Calculated properties

NaBaSrO6Cl (F-43m) by PBEsol (remark: doubtful) => static permittivity 13.0
wurtzite BN by PBEsol => static permittivity 6.8; vs experimental value: BN (cubic): static permittivity = 7.1 (polycrystal, 298 K, hot-pressed compact of crystallites, infrared reflectivity oscillator analysis)
ScInN2 (scandium indium nitride) (P3m1) by r2SCAN => static permittivity 12.3
layered LiRhO2 (R-3m) by PBE => static permittivity 32.2
NaLiAl2O4 (C2221) by PBEsol => static permittivity 6.3
Ge3Si3N8 (Pm) by PBEsol => static permittivity 9.1
NaSr2O6Cl (Fm-3m) by PBEsol (remark: doubtful) => static permittivity 12.3
Sn2ZrTiO6 (R3m) by PBEsol => static permittivity 46.2
BaCa2As2 (barium calcium arsenide) (Cmc2_1) by PBEsol (remark: doubtful) => static permittivity 22.4
rhombohedral BiAlO3 (R3c) by PBE => static permittivity 50.4; vs experimental value: static permittivity = 94.2 (rhombohedral, ceramic, 298 K)
MgZnO2 (P4/mmm) by PBEsol => static permittivity 16.1
OsRu3P8 (C2/m) by PBEsol (remark: doubtful) => static permittivity 31.1
Li4BrCl3 (Pm-3m) by PBEsol => static permittivity 15.0
YScInN3 (yttrium scandium indium nitride) (I4mm) by PBEsol (remark: doubtful) => static permittivity 80.0
Rb2Pt3S4 (rubidium platinum sulfide) (Fmmm) by PBEsol => static permittivity 10.5
AlBN2 (P-4m2) by PBE => static permittivity 10.5
Mg2Zn2SnSiO8 (Imm2) by PBEsol => static permittivity 13.0
BaSrF2Cl2 (Imma) by PBE => static permittivity 11.4
Si2GeO6 (C2) by PBEsol => static permittivity 5.2
B6P5N (P31m) by PBEsol (remark: doubtful) => static permittivity 9.5
GaSc2InO6 (gallium scandium indium oxide) (R3) by PBEsol => static permittivity 17.4
spinel MgRh2O4 by PBE (remark: doubtful) => static permittivity 10.8
MgHgZn2S4 (magnesium mercury zinc sulfide) (P3m1) by PBEsol (remark: doubtful) => static permittivity 10.5
ScInSi2O7 (C2) by PBEsol => static permittivity 9.8